RPBE//r2SCAN+rVV10 run on W(110) with its terrace covered by 8.0 F per nm², etch step *WOF + *F → WOF2(g) (the W is an adatom, and takes F from the terrace), 1.13 nm² cell (remark: not checked against measurements; other bonds change too; the product is barely a minimum) finished: ΔE_rxn before desorption of the products = 0.91 eV
HSE06-D3(BJ)//r2SCAN+rVV10 run on amorphous Ta2O5 with 4.7 OH per nm², reaction [C4H12NSi]* + Ru(tmm)(CO)3 → [C4H12NSi]Ru(tmm)(CO)2* + CO (Ru(tmm)(CO)3 = tricarbonyl(trimethylenemethane)ruthenium) at a full inhibitor layer of bis(dimethylamino)dimethylsilane (bound by SiMe2(NMe2)2 + H* → SiC4H12N* + C2H7N; 3.1 per nm²), 1.27 nm² cell (remark: not checked against measurements; one patch of a glass that a learned potential made; the slab has a lower form) finished: energy change of reaction from isolated reactants to adsorbed products = 0.94 eV, reaction energy to the fully separated products, referenced to the separated reactants = 1.14 eV
RPBE//r2SCAN+rVV10 run on clean Mo(110), reaction HCOOH → CHO2* + H* (by C-H scission), 1.12 nm² cell (remark: not checked against measurements) finished: energy change of reaction from isolated reactants to adsorbed products = -1.14 eV
r2SCAN+rVV10//rev-vdW-DF2 run on reaction EtCpH* → (EtCp)* + H* on Al/Ni-terminated NiAl(110), EtCpH: 1-ethylcyclopentadiene (remark: not checked against measurements) finished: ΔE of reaction with adsorbates at infinite separation = -0.42 eV
r2SCAN+rVV10//rev-vdW-DF2 run on the reaction AlCl* → Al* + Cl* on Rh(111) (remark: this method puts whole depositions too far uphill; the slab's lower magnetic state isn't used) finished: ΔE of reaction with adsorbates at infinite separation = 0.48 eV
RPBE//rev-vdW-DF2 run on CH3NC(CH3)NCH* + O* → CH3NC(CH3)NC* + OH* step on the (111) surface of Cu (remark: not checked against measurements) finished: ΔE of reaction with adsorbates at infinite separation = -0.63 eV
RPBE//rev-vdW-DF2 run on CHCHCHC* → CCHCHC* + H* on Ir(211) (remark: not checked against measurements) finished: ΔE of reaction with adsorbates at infinite separation = -0.05 eV
r2SCAN+rVV10//rev-vdW-DF2 run on dissociation of adsorbed CH3CH(CH3)N into CH3C(CH3)N* and H* on Si-terminated NiSi2(111) (remark: not checked against measurements) finished: ΔE of reaction with adsorbates at infinite separation = -0.57 eV
RPBE//rev-vdW-DF2 run on CH3CH(CH3)NCH2* → CH3CH(CH3)NCH* + H* on Ni(111) (remark: not checked against measurements) finished: ΔE of reaction with adsorbates at infinite separation = -0.42 eV
rev-vdW-DF2//r2SCAN+rVV10 run on amorphous Si3N4 with surface densities of 4.3 NH2 and 4.3 NH per nm², reaction N-H* + Ru(EtCp)2 → N-Ru(EtCp)* + EtCpH (Ru(EtCp)2 = bis(ethylcyclopentadienyl)ruthenium) at a full inhibitor layer of butyltrihydroxysilane (bound by Si(nBu)(OH)3 + NH2* → SiC4H11O3* + NH3; 3.4 per nm²), less one molecule per cell,, 1.16 nm² cell (remark: not checked against measurements; its edge-sharing tetrahedra may be unusually reactive; one patch of a glass that a learned potential made; the reference layer relaxed to a lower form; the separated products may be too high; the slab has a lower form) finished: reaction energy to the fully separated products, referenced to the separated reactants = 2.31 eV
r2SCAN+rVV10//rev-vdW-DF2 run on surface reaction N(CH3)3* → CH3N(CH2)CH3* + H* on the Al-terminated γ-TiAl(110) surface (remark: not checked against measurements; the slab's lower magnetic state isn't used) finished: ΔE of reaction with adsorbates at infinite separation = 0.04 eV
rev-vdW-DF2//r2SCAN+rVV10 run on clean Ru(0001), reaction [C4H9S]* + AlCl3 → Cl* + [C4H9S]AlCl2* at a full inhibitor layer of butanethiol (bound by BuSH → C4H9S* + ½ H2; 5.7 per nm²), less one molecule per cell,, 1.57 nm² cell (remark: not checked against measurements; the separated products may be too high) finished: reaction energy to the fully separated products, referenced to the separated reactants = 0.75 eV
r2SCAN+rVV10 run on amorphous Al2O3 surface with an OH density of 7.2 nm⁻², reaction O-H* + SiMe2(C2H4CF3)(NMe2) → O-SiMe2(C2H4CF3)* + HNMe2 (SiMe2(C2H4CF3)(NMe2) = (dimethylamino)dimethyl(3,3,3-trifluoropropyl)silane), 1.11 nm² cell (remark: not checked against measurements; one patch of a glass that a learned potential made; the gaseous product is hardly bound there; the slab has a lower form) finished: energy change of reaction from isolated reactants to adsorbed products = -0.69 eV
HSE06-D3(BJ)//r2SCAN+rVV10 run on amorphous SiO2 surface with an OH density of 4.1 nm⁻², reaction O-H* + Hf(NMe2)4 → O-Hf(NMe2)3* + HNMe2 (Hf(NMe2)4 = tetrakis(dimethylamido)hafnium) at a full inhibitor layer of (3-aminopropyl)triethoxysilane (bound by APTES + H* → SiC7H18NO2* + C2H6O; 1.4 per nm²), 1.45 nm² cell (remark: not checked against measurements; one patch of a glass that a learned potential made; the slab has a lower form) finished: energy change of reaction from isolated reactants to adsorbed products = -0.50 eV, reaction energy to the fully separated products, referenced to the separated reactants = -0.92 eV
RPBE//rev-vdW-DF2 run on elementary step RuI3* → RuI2* + I* on the Ru/Si-terminated (110) surface of RuSi in the CsCl structure type (remark: this method puts whole depositions too far uphill) finished: ΔE of reaction with adsorbates at infinite separation = -0.19 eV
r2SCAN+rVV10//rev-vdW-DF2 run on reaction Mo(Cp)* + H* → Mo* + CpH* on Si-terminated Mo3Si(110) (remark: this method puts whole depositions too far uphill) finished: ΔE of reaction with adsorbates at infinite separation = 1.87 eV
optB88-vdW//rev-vdW-DF2 run on reaction Al(N(CH3)2)(CH3)2* → Al(N(CH3)2)(CH3)* + CH3* on Al/Sc-terminated Al3Sc(111) (remark: this method puts whole depositions too far uphill) finished: ΔE of reaction with adsorbates at infinite separation = -0.06 eV
optB88-vdW//rev-vdW-DF2 run on F atom transfer from adsorbed SiFN(CH3)2 to the Si-terminated (112) surface of tetragonal MoSi2, leaving SiN(CH3)2* (remark: not checked against measurements; the surface itself rearranges) finished: ΔE of reaction with adsorbates at infinite separation = 0.02 eV
optB88-vdW//r2SCAN+rVV10 run on Cu2O(100) with 5.6 bridging OH per nm² (a model of copper's native oxide), reaction [C2H5O]* + Hf(NMe2)4 → NMe2* + [C2H5O]Hf(NMe2)3 (Hf(NMe2)4 = tetrakis(dimethylamido)hafnium) at a full inhibitor layer of ethanol (bound by EtOH + OH* → C2H5O* + H2O; 5.6 per nm²), less one molecule per cell,, 1.43 nm² cell (remark: not checked against measurements; other bonds change too) finished: reaction energy to the fully separated products, referenced to the separated reactants = 0.64 eV
r2SCAN+rVV10 run on amorphous HfO2 surface with an OH density of 6.7 nm⁻², reaction [C5H9O2]* + HfCp(NMe2)3 → NMe2* + [C5H9O2]Hf(C5H5)(NMe2)2* (HfCp(NMe2)3 = (cyclopentadienyl)tris(dimethylamido)hafnium) at a full inhibitor layer of pivalic acid (bound by tBuCOOH + OH* → C5H9O2* + H2O; 3.3 per nm²), less one molecule per cell,, 1.19 nm² cell (remark: not checked against measurements; a product has no bond to the surface, and might desorb; one patch of a glass that a learned potential made) finished: energy change of reaction from isolated reactants to adsorbed products = -0.85 eV
optB88-vdW//rev-vdW-DF2 run on splitting of SiH3CH3* into CH3* and SiH3* on the scandium/silicon-terminated (010) face of ScSi (c the shortest axis, b the longest) (remark: not checked against measurements; the program warned about an electronic state) finished: ΔE of reaction with adsorbates at infinite separation = -0.04 eV
PBE0-D3(BJ) on r2SCAN+rVV10 geometries run on amorphous silicon oxycarbide with 9% C and no H (modelled as Si42C10O64), reaction Si-C + NH3 → Si-NH2 + H-C of one molecule with one Si-C bond, at one 1.96 Å bond picked for a low product, with the attacked Si bonded to 3 O and 1 C, and the leaving C to 4 Si at angles of 105°, 106° and 127° to the bond (remark: the same calculation in r2SCAN+rVV10 missed its lab check on reaction energies; the glass is a bond-switching model) finished: ΔEr with respect to the isolated gas molecule and the empty glass host (exothermic if < 0) = -2.03 eV
r2SCAN+rVV10//rev-vdW-DF2 run on decomposition of adsorbed COH to adsorbed OH and adsorbed atomic carbon on Al-terminated RuAl(100) (remark: not checked against measurements) finished: ΔE of reaction with adsorbates at infinite separation = -1.43 eV
HSE06-D3(BJ)//r2SCAN+rVV10 run on otherwise bare Si(001)-(2×1), reaction CH2* → CH* + H* (decomposition of an adsorbed fragment; the group's H moves to a surface Si atom that is bonded to its site) bridging neighbouring atoms of two dimers in one row (Si and Si), 2.36 nm² cell (remark: not checked against measurements) finished: reaction energy for forming the product at the most favorable site found = -0.13 eV
optB88-vdW//rev-vdW-DF2 run on the reaction Ni(tmeda)Cl2* + H* → Ni(tmeda)Cl* + HCl* on Ni/Si-terminated NiSi(111), tmeda: tetramethylethylenediamine (remark: this method puts whole depositions too far uphill) finished: ΔE of reaction with adsorbates at infinite separation = -0.02 eV
RPBE//rev-vdW-DF2 run on CH3I* → CH3* + I* on Co(0001) (remark: not checked against measurements) finished: ΔE of reaction with adsorbates at infinite separation = -1.31 eV
optB88-vdW//rev-vdW-DF2 run on reaction NiCp(NO)* → Ni(cyclo[CCHCHCHCH])(NO)* + H* on Ni-terminated δ-Ni2Si(100) (axes b < a < c) (remark: this method puts whole depositions too far uphill) finished: ΔE of reaction with adsorbates at infinite separation = 0.91 eV
rev-vdW-DF2 run on surface reaction COOH_ads → CO_ads + OH_ads on tetragonal WSi2(112), Si termination (remark: not checked against measurements) finished: ΔE of reaction with adsorbates at infinite separation = -0.78 eV
RPBE//rev-vdW-DF2 run on elementary step TiH(NH)F* → Ti(NH)F* + H* at the N/Ti-terminated (100) surface of TiN (remark: this method puts whole depositions too far uphill) finished: ΔE of reaction with adsorbates at infinite separation = 1.03 eV
RPBE//rev-vdW-DF2 run on the reaction SiHBr3* → SiHBr2* + Br* on Si-terminated TiSi(210) (axes b < c < a) (remark: not checked against measurements) finished: ΔE of reaction with adsorbates at infinite separation = -0.68 eV
rev-vdW-DF2 run on I atom transfer from adsorbed Al(CH3)I to the Al-terminated θ-CuAl2(001) surface, leaving Al(CH3)* (remark: this method puts whole depositions too far uphill) finished: ΔE of reaction with adsorbates at infinite separation = 0.19 eV
r2SCAN+rVV10 run on methylated silica glass (SiCOH) with three Si atoms for every two methyl groups (simulation cell Si27C18O45H54), reaction Si-O + H2 → Si-H + H-O of one molecule with one Si-O bond, at one 1.64 Å bond picked for a low transition state, with the attacked Si bonded to 3 O and 1 C, and the leaving O to 2 Si at an angle of 127° to the bond (remark: this method missed its lab check on reaction energies; the glass is a bond-switching model) finished: ΔEr with respect to the isolated gas molecule and the empty glass host (exothermic if < 0) = 1.07 eV